When Ba1 Cu3 F12 Li4 [Im-3] is calculated with r2SCAN+U, the net magnetization is 0.15 μB per atom.

When Mn5 Mo1 V4 [P4/mmm] is calculated with r2SCAN, the net magnetization is 0.26 μB per atom.

When B4 U1 [P4/mbm] is calculated with r2SCAN, the net magnetization is 0.00 μB per atom.

When Sc3 Zr1 [P-6m2] is calculated with r2SCAN, the net magnetization is 0.42 μB per atom.

We ran r2SCAN on Co1 Ni3 Rh3 [P63/m] and found that its net magnetization is 1.13 μB per atom.

When Au2 Pu1 Si2 [I4/mmm] is calculated with r2SCAN, the net magnetization is 0.00 μB per atom.

We ran r2SCAN on MgZrCoNi [F-43m] and found that its net magnetization is 0.00 μB per atom.

We ran r2SCAN on Ni1 Pa1 S3 Sr1 [Cmcm] and found that its net magnetization is 0.00 μB per atom.